When Rh substituting for Cu (next to 6 Ag and 6 Cu) in Ag3Cu2Al2 (space group R3m) (1 in 8) is calculated with MACE-MPA-0 (machine-learned potential), the substitutional energy is 0.07 eV.
We ran r2SCAN+SOC on Li3Ag2Cu (space group Amm2) (remark: doubtful: it includes the strain energy of another functional's geometry) and found that its E_form is -0.06 eV per atom.
We ran WC on ZnCdSn2Sb4 (space group I-4) and found that its modulus of rigidity (Hill average) is 19.44 GPa, its VRH-averaged elastic modulus E is 50.86 GPa, its highest phonon frequency at q = 0 for the cell used in the calculation is 190.9 1/cm, its energy relative to the composition-weighted average of ZnSnSb2 and CdSnSb2 in their I-42d forms is 2.270 meV/atom, its VRH Poisson's ratio is 0.308 and its polycrystalline longitudinal sound velocity is 3.533 km/s.
When NbNi2(10-10) (space group P63/mmc, no. 194) (d_slab = 4.1 Å) is calculated with PBEsol, the mean density of states in a window of roughly ±0.2 eV centred on E_F is 1.516 states/eV per atom.
When V substituting for Te in Li2SiTeO6 (space group R3) (1 in 7) is calculated with r2SCAN, the total spin moment m_s of the cell is 1 μB and the maximum atom-resolved spin moment is 0.208 μB.
When Hf2ZrNbN4 (space group R-3m, no. 166) is calculated with MS-B86bl (remark: doubtful: it includes the strain energy of another functional's geometry), the E_form is -1.47 eV per atom.
We ran PBEsol on a Ni substitutional on Zn (next to 4 Al, 4 Hf and 4 Zn) in Hf2Zn3Al3 (space group Pmmm, no. 47) (sublattice concentration 1/12) and found that its substitutional energy is 0.01 eV.
We ran HSE06 on a slab model of the (10-10) surface of WRu5 (film thickness ca. 8 Å, Miller–Bravais indices {11-20} in the hexagonal parent, Cu substitution at the outermost Ru positions) and found that its calculated VBM–CBM gap is 0.00 eV.
We ran r2SCAN on CaAuSb(10-10) (space group P63mc, no. 186) (d_slab = 4.0 Å) and found that its surface energy is 0.75 J m⁻².
We ran vdW-DF2 on a neutral Se vacancy (site 1 of 3) in Sc6ZnSe5 (space group C2/m) (36-atom cell, from the pure elements) (remark: doubtful: it includes the strain energy of another functional's geometry) and found that its defect formation enthalpy ΔH_f is 3.74 eV.
We ran r2SCAN on BaSr2Pd(001) (space group Cmcm, no. 63) (d_slab = 10.4 Å) and found that its average distance from each atom to its closest neighbor is 3.193 Å, its film thickness measured between the outermost atomic centers is 8.898 Å and its shortest interatomic distance is 3.163 Å.
We ran BEEF-vdW on FePdAl2(110) (space group P4/mmm, no. 123) (d_slab = 4.1 Å) and found that its mean density of states in a window of roughly ±0.2 eV centred on E_F is 0.514 states/eV per atom, its spin polarization around the Fermi energy is 19.27 % and its maximum atom-resolved spin moment is 2.332 μB.